Calculations on Ni_i in zirconium silicate (ZrSiO4) in I41/amd (minimum-energy geometry along the jump path) with PBEsol (remark: the supercell may bias an open shell's anisotropy; not checked against measurements) yield a lowest principal value of the defect elastic dipole, q = +2, Fermi energy at the valence-band maximum (expansion positive) of 6.1 eV, an intermediate principal component of the defect elastic dipole in charge state +2, Fermi energy at the valence-band maximum, positive for a defect that expands the host of 6.4 eV and a maximum principal elastic dipole, charge +2, EF − E_VBM = 0 (positive for expansion) of 13.9 eV. With detailed balance with unit sticking on optB88-vdW//rev-vdW-DF2, we obtain for AlH2(CH3) adsorbed on Al-terminated D023-ZrAl3(110) (remark: the same calculation in rev-vdW-DF2 missed its lab check on binding energies) a desorption rate constant at 200 °C, log10(k/s⁻¹) of -4.6, a desorption rate constant at 300 °C, log10(k/s⁻¹) of -0.8 and a desorption rate constant at 400 °C, log10(k/s⁻¹) of 1.9. Calculations on Gd_Ga in indium gallium zinc oxide (ZnInGaO4) in R3m (direction-averaged, ordered cell, neutral charge state, n_def = 1×10^20 cm^-3) with r2SCAN + T-matrix and Boltzmann transport (remark: this method missed its lab check; the real, disordered material conducts heat much less well) yield a phonon heat conductivity at a temperature of 200 K of 30.6 W m-1 K-1, a phonon heat conductivity at a temperature of 400 K of 14.1 W m-1 K-1 and a phonon heat conductivity at a temperature of 600 K of 9.20 W m-1 K-1. Calculations on La-for-Hf substitution at the (010)-plane 180° ferroelectric domain wall in o-phase (Pca2_1) Hf0.5Zr0.5O2 (tetragonal pattern kept, polar layers in register, cation planes ordered alternately along c, -2% biaxial strain transverse to the polar axis, charge -1, defect at (0, 0, 0) (non-polar parent cell), 1 defect per 53 Å² of wall) with HSE06 on r2SCAN+rVV10 geometries (remark: not checked against measurements; uncorrected for its images' field, which can attract the wall) yield a defect energy offset between the two domains, magnitude of 0.012 eV.